We ran RPBE//rev-vdW-DF2 on Si₂H₆* → 2 SiH₃* on Br-precovered Mo(321) (6.3 Br/nm²) (cell cross-section 1.11 nm^2) (remark: the barrier may be far too high, as the path may not begin at the reactant's lowest pose; the layer rearranges into a higher form than its reference, and a lower one may exist; only an estimate, as no saddle converged) and found that its apparent activation energy relative to the gas-phase reactant is 0.89 eV.
We ran HISS on the vacancy-As pair (V_N–As_N) in wurtzite gallium nitride (No. 186) (M_tot = 1 μ_B at q = 0, M_tot = 0 μ_B at q = -1) (remark: this method missed its lab check) and found that its (0/-) thermodynamic transition level above the valence band edge is 3.24 eV and its (0/-) thermodynamic transition level below the conduction band edge is 0.82 eV.
When the Li-Cl pair (Li_Ga–Cl_O) in monoclinic gallium oxide (charge 0, spin 1/2, on the Ga site with 4 O at a mean 1.84 Å and the O site with 3 Ga at a mean 1.91 Å, about C1 symmetry, nucleus: Ga with 4 O at 1.83 to 1.86 Å, 3.22 Å from the atom with the most spin) is calculated with PBEsol on HSE06 geometries (remark: the sign means little, as η is near 1), the CQ(⁶⁹Ga) is 15.9 MHz.
When the Ga-C pair (Ga_Hf–C_O) in ordered Hf₀.₅Zr₀.₅O₂ (No. 7) (polar orthorhombic phase, Hf and Zr in alternate (001) planes, charge 0, spin 1/2, on the O site with 2 Hf and 1 Zr at a mean 2.11 Å, about C1 symmetry, nucleus: Ga with 3 O at 1.83 to 1.97 Å and 1 C at 1.90 Å, part of the defect, 1.9 Å from the atom with the most spin) is calculated with HSE06 (remark: this charge is never the stable one), the CQ(⁶⁹Ga) is -75.2 MHz, the ηQ is 0.42, the ∫(ρ↑ − ρ↓) dV over the atom's Voronoi cell is 0.010 electrons, the integrated s spin density inside the atomic PAW sphere is -0.011 electrons, the integrated p spin density inside the atomic PAW sphere is 0.002 electrons and the Nd↑ − Nd↓ in the atom's PAW sphere is 0.011 electrons.
When the vacancy-Y pair (V_O–Y_Al) in α-alumina (No. 167) (M_tot = 1 μ_B at q = +3, M_tot = 0 μ_B at q = +2) is calculated with DD-r²SCAN (remark: such values missed their lab check), the vertical emission energy for recombination of a conduction band electron with the defect in charge state +3 is 7.06 eV and the vertical photoionisation energy for hole release from charge state +3 is 3.09 eV.
When the protonolysis reaction YCl₃ + (CH₃)₂NNH₂ → Y(CH₃N(CH₃)NH)Cl₂ + HCl in the gas phase is calculated with collision-limit rate theory on ωB97M-V//ωB97X-D3(BJ) (remark: this method missed its lab check on rates; no saddle was found, and the real rate may be far lower; the pair may be trapped as a complex), the common logarithm of an upper bound on the high-pressure-limit reaction probability per collision at 100 °C is -6.6, the common logarithm of an upper bound on the high-pressure-limit reaction probability per collision at 200 °C is -5.5, the common logarithm of an upper bound on the high-pressure-limit reaction probability per collision at 300 °C is -4.7 and the common logarithm of an upper bound on the high-pressure-limit reaction probability per collision at 400 °C is -4.2.
When the etch step (*Si)2(*SiH)SiH + HCl(g) → (*Si)2SiHCl + *SiH2 (HCl breaking the Si-Si dimer bond; doped with P; P in place of a subsurface Si, two bonds from the site) on (2×1) Si(100) with one hydrogen atom chemisorbed on each atom of the surface dimers (supercell cross-section 1.18 nm²) is calculated with rev-vdW-DF2//r²SCAN+rVV10 (remark: r2SCAN+rVV10 missed its lab check on barriers; a state is metallic, and so sensitive to the k-mesh; for very heavy doping, and the dopant's effect is uncertain by about 0.1 eV), the activation barrier relative to the adsorbed reactants is 1.19 eV and the overall energy barrier (largest rise from any state to a later one) is 1.19 eV.
When N on O's site next to Zn on Sn's site in rutile SnO2 (P42/mnm) (charge -2, spin 1/2, about C2v symmetry) is calculated with HSE06, the net unpaired spin on all nitrogen atoms combined is 0.94 electrons, the net unpaired spin on all oxygen atoms combined is 0.07 electrons, the net unpaired spin on all tin atoms combined is -0.01 electrons and the net unpaired spin on all zinc atoms combined is 0.00 electrons.
We ran rev-vdW-DF2 on the reaction Mo(C₆H₆)₂(g) + 2 SiH₃N(CH₃)₂(g) → MoSi₂(s) + 2 C₆H₆(g) + 2 CH₃NCH₂(g) + 4 H₂(g) (remark: this method missed its lab check, putting depositions too far uphill) and found that its electronic energy change of the reaction, ΔE is -0.31 eV, its reaction free energy ΔG(T = 200 °C, pi = 1 bar for each gas) is -3.77 eV, its reaction free energy ΔG(T = 300 °C, pi = 1 bar for each gas) is -4.39 eV and its reaction free energy ΔG(T = 400 °C, pi = 1 bar for each gas) is -5.02 eV.
When In at the Σ11 (113)[1-10] symmetric tilt grain boundary in fcc Rh (one solute atom per 0.84 nm²) is calculated with r2SCAN (remark: only its sign was checked against measurements), the Rice-Wang change in cleavage work per impurity atom (negative when embrittling), impurity at its minimum-energy site on either cleaved surface is -1.15 eV and the ΔW_sep per unit area with the solute on its preferred fracture surface, at the most stable site is -0.22 J m⁻².
When the mean spectrum of 8 random O atoms in amorphous In-Ga-Zn-O (In:Ga:Zn = 3:1:1) (pristine, quenched model 7, 1 eV broadening, energies calibrated against the measured ZnO peak) is calculated with LAK with a full core hole on r²SCAN geometries (remark: not checked against measurements; a learned potential made the glass), the X-ray absorption cross section at the single peak of the oxygen K edge is 0.95 Mb.
When an F atom (in F5Mo; bonded to Mo, and to 2 La of the surface; F-Mo 1.93 Å, F-surface La 2.84 to 2.87 Å; one of 2 alike) of reacted MoF6 (split into F5MoO (with O from the slab, on La) and F (on La)) on bare hexagonal La2O3(0001) (coverage 0.83 per nm²) is calculated with PBEsol ΔSCF on r²SCAN+rVV10 geometries (remark: its lab check passed, but had no case like this; other products may be lower; a little less sure, as it converged slowly), the BE(F 1s) relative to E_vac of the surface prior to adsorption (single-line experimental calibration) is 690.76 eV.
When the Zr-Ca pair (Zr_Y–Ca_Y) in cubic yttrium oxide (No. 206) (ground-state configuration in each charge state) is calculated with HSEsol (remark: not checked against measurements), the (0/-) thermodynamic transition level above the valence band edge is 5.47 eV, the ∂(ε(0/-1) − E_VBM)/∂P is 16 meV/GPa and the d[EC − ε(0/-1)]/dP is 11 meV/GPa.
When an O atom (neighbours Ga at 1.83 Å (which has 4 O), Ga at 1.90 Å (3 O), Zn at 1.99 Å (4 O); 3.01 Å from the defect) at an O vacancy (charge 0; the missing O was bonded to 2 Ga and 1 Zn; nearest metals Ga at 1.6 Å, Ga at 1.8 Å, Zn at 2.5 Å, Ga at 3.0 Å and Ga at 3.3 Å) in amorphous Ga-Zn oxide (Ga:Zn = 5:1) is calculated with LAK with a full core hole on r²SCAN geometries (remark: such values missed their lab check; a learned potential made the glass), the O K-edge absorption onset shift relative to the same atom without the defect is -0.60 eV and the O K-edge NEXAFS centroid shift referenced to the same atom without the defect is 0.06 eV.
We ran RPBE//rev-vdW-DF2 on SiHCl₃* on Si-terminated C54-TiSi₂(111) with 8.8 preadsorbed CH₃* per nm² (cell cross-section 1.36 nm^2) (remark: the same calculation in rev-vdW-DF2 missed its lab check on clean surfaces; the surface itself rearranges; may include a further rebuilding of the surface) and found that its E_ads (negative if bound) is 0.27 eV.
When the reaction O-SiH(OH)2* + H2O → O-Si(OH)3* + H2 (co-reactant's ligand exchange; following O-H* + SiH(NMe2)3 → O-SiH(NMe2)2* + HNMe2 and then O-SiH(NMe2)2* + H2O → O-SiH(NMe2)(OH)* + HNMe2 and then O-SiH(NMe2)(OH)* + H2O → O-SiH(OH)2* + HNMe2; the grafted Si is bonded to one O of the surface) on (101) face of α-cristobalite (SiO₂) bearing 4.9 single silanols (≡Si–OH) per square nanometre (slab area 1.63 nm² per cell) is calculated with HSE06-D3(BJ)//r²SCAN+rVV10, the calculated thin-slab band gap with surface states for the starting surface is 7.79 eV, the vacuum-referenced highest occupied level of the unreacted slab is -9.10 eV, the position of the initial slab's lowest empty electronic state relative to E_vac is -1.31 eV, the calculated HOMO–LUMO gap of the thin slab at the TS (including surface states) is 6.38 eV, the calculated energy gap of the reacted thin slab including surface states once any gaseous product has left is 7.54 eV and the E_HOMO − E_vac of the slab after the reaction step with any gaseous product removed is -8.84 eV.
We ran LDA on PBEsol geometries on Pd randomly substituted for Ru in ruthenium aluminide (No. 221) (2.8 defects per 100 lattice sites, i.e. 6% of the Ru sublattice) and found that its N(EF) is 0.76 states/(eV atom).
When Sn-for-Zr substitution in amorphous ZrB₂ (site average) is calculated with PBEsol on r²SCAN geometries (remark: not checked against measurements; a learned potential made the glass; some hops differ from the host atom's; sites were chosen for an easy hop of the host's atom), the binding energy to a neighboring Zr vacancy (positive = attractive) is 0.29 eV.
We ran RPBE ΔSCF on r²SCAN+rVV10 geometries on a C atom (in C5H4; bonded to H and 2 C, and to Ir of the surface; C-C 1.48 to 1.49 Å, C-surface Ir 2.08 Å; one of 2 alike) of the adsorbed product of the step C5H5* → C5H4* + H* (earlier: Cp is adsorbed alone) on clean Ir(111) (0.98 nm⁻² coverage) (remark: its lab check passed, but had no case like this; the product may have lower forms) and found that its C 1s core-level binding energy relative to EF (calibrated against one experimental peak) is 283.89 eV.
When the reaction Ga(CH3)3(g) + NH2* → NH(Ga(CH3)2)* + CH4(g) (exchange with a surface group; the two bonds swap partners) at a surface Al atom on otherwise clean AlN(10-10) (a neighbouring N bears H, 1.23 nm² cell) is calculated with r²SCAN+rVV10 (remark: not checked against measurements; the reference surface relaxed to a lower form; the surface rearranged as it relaxed), the E_ads before reaction (negative = bound) is -1.80 eV.
When Hf(NEtMe)4 adsorbed on Si0.5Ge0.5(100), with OH on each dimer's Si and H on its Ge, on alternate sides of the row (coverage 0.41 per nm², reacted: HfC12H33N4 (with H from the surface, on O)) is calculated with RPBE-D3//r²SCAN+rVV10 (remark: not checked against measurements; one random arrangement of the alloy; other products may be lower), the energy of reactive adsorption from the gas phase, negative for exothermic adsorption is -2.09 eV.
We ran rev-vdW-DF2 on substitutional As on the Ta site 0.6 Å below the N-terminated ε-TaN(101̄1) surface (relaxed As position: off-site) (remark: this method missed its lab check on pure metals; metastable, as the impurity lies lower away from the site; reference state: metastable, as a structure with a displaced host atom lies lower) and found that its segregation energy E_seg with respect to the same type of site at a depth of 3.7 Å (negative if this site is favoured) is -4.15 eV.
When Os replacing Ti in tetragonal strontium titanate (charge +2, spin 1, about C1 symmetry, nucleus: Sr with 12 O at 2.66 to 2.88 Å, 3.42 Å from the atom with the most spin, mean of 2 alike) is calculated with HSE06 (remark: some of the distortion may be the host's own; the isotropic part lacks core polarization), the isotropic ⁸⁷Sr hyperfine coupling constant is -0.55 MHz and the ⁸⁷Sr anisotropic hyperfine coupling b (A∥ = a + 2b) is -0.12 MHz.
We ran r²SCAN+rVV10 on HBr/hydroxylated MgO(111) with 13.1 bridging OH nm⁻² (molecular adsorption, coverage 1.09 nm⁻²) (remark: at best metastable, as a reacted form is lower in r2SCAN+rVV10) and found that its distortion energy of the surface on adsorption is 0.02 eV, its adsorbate deformation energy is 0.00 eV, its interaction term of the adsorption energy, with adsorbate and surface in their deformed geometries is -0.22 eV, its Ec^nl contribution to E_ads is -0.11 eV, its ΔZPVE upon adsorption is 0.03 eV and its largest harmonic wavenumber of the adsorbed species is 2596 cm-1.